DFT results

| formula | symmetry | system | functional | remark | result | measured |
|---|---|---|---|---|---|---|
| BaZrN2 | I-42d | C substituting for N, 25% C | r2SCAN | - | length of lattice vector c 8.577 Å; average distance from the impurity site to the 2 nearest atoms 2.218 Å; relative variation of the volume per atom 3.132 % | - |
| PbSnO3 (lead metastannate) | P4mm | - | PBEsol | doubtful | length of lattice vector c 4.134 Å | - |
| Li1 Na1 Rb2 Te2 | P-4m2 | Br-on-Te substitution, substituted fraction x = 1/8 | r2SCAN | - | length of lattice vector c 8.335 Å; average distance from the impurity site to the 4 nearest atoms 3.317 Å; relative variation of the volume per atom 2.252 % | - |
| Ba1 Cu1 N1 | P4_2/mmc | Ag-on-Cu substitution, substituted fraction x = 1/8 | r2SCAN | - | length of lattice vector c 8.141 Å; average distance from the impurity site to the 2 nearest atoms 2.061 Å; relative variation of the volume per atom 1.941 % | - |
| F6 K1 Mn1 Rb2 | I4/m | S-on-F substitution (4-fold site), substituted fraction x = 1/18 | HSE06 | - | length of lattice vector c 8.817 Å; mean dopant–nearest-neighbour distance 2.198 Å; relative variation of the volume per atom 4.120 % | - |
| Ba5 O15 Ta4 | P-3m1 | S-on-O substitution (site 1 of 3), substituted fraction x = 1/15 | r2SCAN | - | length of lattice vector c 11.97 Å; average distance from the impurity site to the 2 nearest atoms 2.456 Å; relative variation of the volume per atom 5.286 % | - |
| Ba1 Mg1 Si1 | Pnma | - | r2SCAN | doubtful | length of lattice vector c 8.459 Å | - |
| α-germanium telluride | R3m | - | r2SCAN | doubtful: the k-mesh, or the interpolation on it, may be too coarse | length of lattice vector c 11.20 Å | c = 10.67 Å (rhombohedral, powder XRD refinement) |
| Pd7GaAs2Te2 | I4/mmm | I substituting for Te, 1 in 4 | r2SCAN | doubtful: two programs disagree under PBEsol | length of lattice vector c 29.15 Å | - |
| O8 Se3 Te1 | Pm | - | HSE06+D3 | doubtful: two programs disagree under rev-vdW-DF2 | length of lattice vector c 7.783 Å | - |
| SnSTe | I41md | I substituting for Te, 1 in 8 | PBEsol | - | length of lattice vector c 11.11 Å; average distance from the impurity site to the 4 nearest atoms 3.169 Å; relative variation of the volume per atom 1.835 % | - |
| Ca1 P2 | P2_1/m | - | r2SCAN | doubtful: the cells may differ in a second way, such as a distortion that only some of them made, so their differences needn't come from the stated change | length of lattice vector c 8.406 Å | - |
| Cl3 Fr1 Tl1 | R-3 | Ga-on-Tl substitution (site 1 of 2), substituted fraction x = 1/6 | PBEsol | doubtful | length of lattice vector c 18.79 Å | - |
| Ca1 F6 Rh1 | R-3 | La-on-Ca substitution, substituted fraction x = 1/4 | r2SCAN | doubtful: two programs disagree under PBEsol | length of lattice vector c 14.85 Å | - |
| NaBiTi2O6 (sodium bismuth titanate) | P4mm | Sn-on-Bi substitution, substituted fraction x = 1/4 | r2SCAN | doubtful | length of lattice vector c 4.419 Å | - |